Simulation summary

At the hybrid DFT (HSE06) level, a nearest-neighbor V_O–Al_Si pair in hafnon (hafnium orthosilicate) (in its lowest form at each charge) (remark: the supercell may bias an open shell's anisotropy; not checked against measurements) shows a slope of the formation energy with tensile biaxial strain in the (001) plane (charge 0) of 7 meV/%, a slope of the formation energy with tensile strain under uniaxial stress along [100] (charge 0, minimum over orientations) of -4 meV/% and a slope of the formation energy with tensile strain under uniaxial stress along [100] (charge 0, maximum over orientations) of 10 meV/%.

According to DFT (r2SCAN), the Er_Mg defect in ordered Mg0.125Zn0.875Se (F-43m) (an ordered alloy) has a Bader charge of the Er atom (defect charge +1) of 1.86 e.

At the BEEF-vdW on rev-vdW-DF2 geometries level, an ordered monolayer of the phosphonic acid C11H23O3P (R-PO(OH)2 → RPO3H* + H*, R = undec-10-enyl, H* on a surface anion) on (001) face of bare monoclinic WO3 (remark: not checked against measurements; a small difference, which magnifies errors; at one density or more, protons moved, so the layer isn't quite the equation's product) shows a reaction energy per added molecule (on going from 1.84 to 3.69 per nm², negative if favourable) of -1.9 eV.

According to harmonic transition-state theory on rev-vdW-DF2, cyclo[CH(CH3)CH2CH2CH2CH2]* + * → cyclo[C(CH3)CH2CH2CH2CH2]* + H* on Si-terminated ZrSi2(021), Miller indices referred to axes with c < a < b (remark: this method missed its lab check on barriers) has a log10 of the forward rate constant in s⁻¹ (200 °C) of 3.0, a log10 of the forward rate constant in s⁻¹ (300 °C) of 4.7, a log10 of the forward rate constant in s⁻¹ (400 °C) of 6.0, a log10 of the backward rate constant in s⁻¹ (300 °C, per site at unit coverages) of 0.7 and a log10 of the reaction probability per collision from the gas (300 °C) of -7.6.